Simulation summary

C18H8N4O2 in C2/m, no. 12, uniaxial [100] strain of -1%
functional: rVV10
E(ε) − E(0): 0.033 meV atom⁻¹
uniaxial normal stress (compression negative): -0.111 GPa